Simulation summary

According to EAM (force field), the (110) surface of FeCoPtNi [Pmm2] (8.4 Å film) has a surface formation energy of 2.22 J m-2.
At the DFT-LDA level, the (0001) surface of WRh3 [P63/mmc] (10.8 Å film) (remark: doubtful: it includes the strain energy of another functional's geometry) shows a surface formation energy of 2.97 J m-2.
According to GGA-PBEsol, the (100) face of monoclinic AuCuAl2 [P2_1/m] (slab thickness = 12.4 Å) has a surface formation energy of 1.33 J m-2.
According to GGA-PBEsol, the (100) surface of PtPdGe2 [Pmn21] (5.5 Å film) has a surface formation energy of 1.38 J m-2.
At the GGA-PBE level, the (100) face of tetragonal CaSrO4 [I422] (slab thickness = 12.1 Å) (remark: doubtful: it includes the strain energy of another functional's geometry) shows a surface formation energy of 0.90 J m-2.
At the AM05 level, the (010) surface of HfPdSi [Pnma] (3.9 Å film) (remark: doubtful: it includes the strain energy of another functional's geometry) shows a surface formation energy of 2.26 J m-2.
At the DFT-LDA level, the (100) face of monoclinic Ti5VN6 [C2/m] (slab thickness = 12.6 Å) shows a surface formation energy of 1.57 J m-2.
According to PET-OMAD-S (machine-learned potential), the (100) surface of Ti2VMoN2 [Imm2] (8.0 Å film) has a surface formation energy of 2.03 J m-2.
According to r²SCAN+D3(BJ), the (001) face of tetragonal LiAlSi [P4/nmm] (slab thickness = 19.9 Å) (remark: doubtful: it includes the strain energy of another functional's geometry) has a surface formation energy of 0.58 J m-2.
According to GGA-PBEsol, the (010) face of monoclinic HfZrMo2C4 [C2/m] (slab thickness = 4.7 Å) has a surface formation energy of 3.13 J m-2.
At the EAM (force field) level, the (010) face of orthorhombic CoFe [Amm2] (slab thickness = 4.0 Å) shows a surface formation energy of 1.78 J m-2.
According to SevenNet-l3i5 (machine-learned potential), the (001) face of rutile-type palladium(II) fluoride [P4_2/mnm] (slab thickness = 8.7 Å) has a surface formation energy of 0.49 J m-2.
According to GGA-PBE, the (010) surface of Ti2N2O [Cc] (10.3 Å film) has a surface formation energy of 1.10 J m-2.
At the RPBE level, the (11-20) face of rhombohedral CaPbTe2 [R-3m] (slab thickness = 9.0 Å) (remark: doubtful: it includes the strain energy of another functional's geometry) shows a surface formation energy of 0.29 J m-2.
At the PET-OMat-S (machine-learned potential) level, the (101) face of tetragonal Ta2Si (ditantalum silicide) [I4/mcm] (slab thickness = 5.8 Å) shows a surface formation energy of 2.52 J m-2.
According to GGA-PBE, the (11-20) face of trigonal GaAlB2N4 [P3m1] (slab thickness = 7.2 Å) has a surface formation energy of 0.69 J m-2.